Formula  Symmetry  System  Method  Remark  Isotropic part of the surface stress tensor (positive for tension) [N/m]
monoclinic La₆Ir₃Au₂  C2/m, no. 12  (131)-oriented surface, terminated by 3 La, with Ir₃Au₂ beneath  r2SCAN  -  0.7
La2O2(O2)  C2/m  (001) surface, ending in O over La  r2SCAN  -  2.7
CaBe2Ge2-type SrPd₂Sb₂  -  (100)-oriented surface, SrPd₂Sb₂-terminated, with SrPd₂Sb₂ beneath  r2SCAN  -  1.8
monoclinic Sc₈RhPd₂  C2/m, no. 12  (010)-oriented surface, Sc₈RhPd₂-terminated, with Sc₈RhPd₂ beneath  r2SCAN  -  0.9
cubic K₂TeCl₆  -  (311)-oriented surface, terminated by Cl (out of KCl₃), with KCl₂ (out of KCl₃) and Te beneath  r2SCAN+rVV10  -  -0.2
monoclinic ordered Hg₀.₅Zn₀.₅S  Cm, no. 8  (010)-oriented surface, HgZnS₂-terminated, with HgZnS₂ beneath  r2SCAN  -  0.2
monoclinic CeNbO₄  -  (010)-oriented surface, terminated by 2 O, with Ce beneath  r2SCAN+U  -  1.2
antiperovskite La₃AlC  -  (111)-oriented surface, terminated by half a layer of C, with La₃Al beneath  r2SCAN  -  1.5
rhombohedral ZrTaC₂  R3̄m, no. 166  (0001)-oriented surface, terminated by half a layer of Zr, with C beneath  r2SCAN  -  1.9
MgPd5Te  P4/mmm  (001) surface, ending in half a plane of Te over 2 Pd  r2SCAN  -  1.7
Cu2ZnGaTe4  I-42m  (101) surface, ending in half a plane of Zn over Te  r2SCAN+rVV10  -  0.5
monoclinic DyP₅  P2₁/m, no. 11  (101̄)-oriented surface, terminated by 2 P, with DyP₂ beneath  r2SCAN  4f levels left out  0.4
tetragonal TbCo₂B₂  I4/mmm, no. 139  (103)-oriented surface, Co-terminated, with TbB₂ beneath  r2SCAN  -  1.4
orthorhombic LaTa₃O₉  Pnma, no. 62  (010)-oriented surface, terminated by half a layer of LaO₃, with 2 O beneath  r2SCAN  -  1.4
Pb2NbO2(SeO3)2Cl  P21  (10-2) surface, ending in O (out of OSe) over Se (out of OSe) and O  r2SCAN  -  0.4
orthorhombic NdGeSi  Imma, no. 74  (001)-oriented surface, Ge-terminated, with Nd beneath  r2SCAN  -  -1.2